First-principles data

r²SCAN predicts that Sn3Si7 (space group Cm) has a unit-cell edge length a of 7.082 Å, a lattice parameter b of 4.089 Å and a c lattice constant of 16.93 Å.
r²SCAN predicts that Na4ZnCdS4 (space group I222) has a unit-cell edge length a of 6.216 Å, a lattice parameter b of 6.584 Å, a c lattice constant of 10.91 Å, a mass per unit volume of 2.961 g/cm3, a mean nearest-neighbor separation of 2.539 Å and a shortest interatomic contact of 2.375 Å.
GGA-PBE gives Co1 Fe2 Ni1 (space group P4/mmm) a unit-cell edge length a of 2.915 Å, a c lattice constant of 5.462 Å, a mass per unit volume of 8.207 g/cm3, a mean nearest-neighbor separation of 2.471 Å and a shortest interatomic contact of 2.471 Å.
LDA gives a (11-20)-oriented film of Al2 Mg1 (parent-cubic {110} orientation, with a thickness of about 7 Å) a unit-cell edge length a of 5.094 Å, a lattice parameter b of 7.091 Å, a mean nearest-neighbor separation of 2.786 Å and a height difference Δz between the highest and lowest atoms of 6.115 Å.